Calculated properties

[rev-vdW-DF2] hydrogen interstitial in the subsurface region of CoSi2(111) (Si-terminated), most favorable subsurface site in the top 2.58 Å for the most weakly adsorbed atom at a coverage of 10.1 H atoms per nm² (5 per supercell), the rest left on the surface: Δz of H from the topmost clean-surface atoms (positive outward) = -2.79 angstrom, r(H–nearest Co) = 1.47 angstrom, distance between H and its nearest H neighbour in the adsorbed layer = 4.28 angstrom, Bader effective charge of H = -0.25 e
[r²SCAN] CuAl2 in I4/mcm, vacancy-mediated migration of In, substitutional on the Al site, paired with V_Al (remark: this method missed its lab check): diffusion activation energy at constant vacancy concentration = 0.53 eV
[HSE06 on r2SCAN geometries] amorphous form of InGaZnO4, O atom (bonded to 1 In and 2 Ga; 3.33 Å from the defect) at interstitial H (charge -1; as a hydroxyl; nearest metals Zn at 2.4 Å, Ga at 2.4 Å, Zn at 2.7 Å, In at 3.1 Å and In at 3.3 Å) (remark: such values missed their lab check; a learned potential made the glass; metals trap two of the electrons, and in HSE06 such forms are almost never as stable as charge +1; includes a lasting rearrangement of the glass): ¹⁷O quadrupolar coupling constant C_Q = 5.07 MHz
[PBE0-D3(BJ)] gas-phase reaction CoBr2 + H2 → CoHBr + HBr (remark: not checked against measurements): enthalpy of reaction at 298 K = 155.1 kJ/mol, ΔS(298 K, 1 bar) for the reaction = 33 J/(mol K)
[r2SCAN+rVV10] Cl-terminated Ge(100)-(2×1), one Cl per dimer atom, etch step (*Ge)GeCl3 + *Ge-Cl → *Ge-*Ge + GeCl4(g), where the two that stay were already bonded before the step (GeCl4 leaving, with a neighbour's Cl; once the site has reacted with 2 HCl), simulation cell with a 1.28 nm² cross-section parallel to the surface (remark: this method missed its lab check on desorption; includes the strain of a crowded layer): reaction energy including product desorption = 1.12 eV, E_des of the gaseous product = 0.28 eV
[r2SCAN+rVV10] hydroxylated (101) surface of α-cristobalite SiO2, 4.9 OH nm⁻², all single silanols, reaction O-SiMe3* + [AlMe2(OiPr)]2 → O-Al2Me3(OiPr)2* + SiMe4 (inhibitor's displacement; following O-H* + SiMe3(NMe2) → O-SiMe3* + HNMe2; the grafted Si is bonded to one O of the surface), cell cross-section 1.63 nm² parallel to the surface: d(Al–O) at the TS (bond formed) = 4.87 angstrom, d(Si–C) at the TS (bond formed) = 1.98 angstrom, transition-state interatomic distance of the Si–O bond broken in the reaction = 2.34 angstrom, transition-state interatomic distance of the Al–C bond broken in the reaction = 2.18 angstrom, lower bound on the magnitude of the imaginary frequency at the transition state = 80 cm^-1
[r2SCAN-D4//ωB97X-D3(BJ)] electron-impact ion-pair formation from gas-phase BrCN giving N⁺ and CBr⁻, parent molecule: cyanogen bromide (remark: not checked against measurements): Eth (thermochemical, 0 K) = 21.00 eV
[harmonic transition-state theory on optB88-vdW//rev-vdW-DF2] surface reaction CH2C(C)CHO_ads → CH2C(C)CO_ads + H_ads on single-crystal Ru(10-15) (remark: the same calculation in rev-vdW-DF2 missed its lab check on barriers): log10 of the forward rate constant in s⁻¹ at 200 °C = 7.2, log10 of the forward rate constant in s⁻¹ at 300 °C = 8.2, log10 of the forward rate constant in s⁻¹ at 400 °C = 8.9, log10(k_rev/s⁻¹) at 300 °C, per site at unit coverages = 6.9
[ωB97M-V/SMD//B3LYP-D4 with no outer waters] aqueous [B(C2O4)(OH)(H2O)], tetrahedral, singlet, ligand bound by 2 carboxyl O; ligand, in any protonation state: oxalate: B IAO atomic charge = 0.99 e, intrinsic atomic orbital charge on the oxalate ligand = -1.02 e, IAO partial charge of the OH ligand = -0.35 e, IAO charge on the water ligand = 0.38 e, charge of the most positive hydrogen atom in the intrinsic atomic orbital basis = 0.473 e
[rev-vdW-DF2] MoOF/Mo(111) adsorption system (remark: this method missed its lab check): adsorption energy ΔE_ads (exothermic negative) = -6.59 eV, E_form using solid Mo and HF, H2O and H2 gases as references = -3.05 eV
[TASK on r2SCAN+rVV10 geometries] shorted metal-ferroelectric-metal structure of Pca2_1 HfO2(001) with Ti-terminated TiN(111) as top and bottom electrodes, 8 cation layers, rock-salt TiN strained to match the film, abrupt interfaces, single domain, polarization referenced to cubic fluorite (remark: the same calculation in HSE06 missed its lab check): electron barrier height for polarization directed away from the interface = 1.58 eV, electron barrier height for polarization directed toward the interface = 1.56 eV, hole barrier height for polarization directed away from the interface = 4.27 eV, Schottky barrier for holes ΦBp (P toward the contact) = 4.29 eV
[r2SCAN+rVV10] β-Si3N4(0001) with 6.0 NH2 and 6.0 NH per nm², band of the N-H stretch of weakly hydrogen-bonded NH bonded to two Si (one mode per cell) at the reacting site after the step N-H* + MoF6 → N-MoF5* + HF, 1.5 nm² cell (remark: such values missed their lab check in r2SCAN+rVV10; the product may have lower forms; rough for a hydrogen-bonded group): fundamental frequency in the Morse oscillator model = 3288 cm^-1